LaSc2O2N (space group P-3m1) / DFT-r2SCAN / bulk modulus: 170 GPa
Al4V2O9 (space group P-3c1) / r2SCAN+U / average Bader volume per Al atom: 3.2 Å^3 / average Bader volume per V atom: 7.8 Å^3 / average Bader volume per O atom: 12.0 Å^3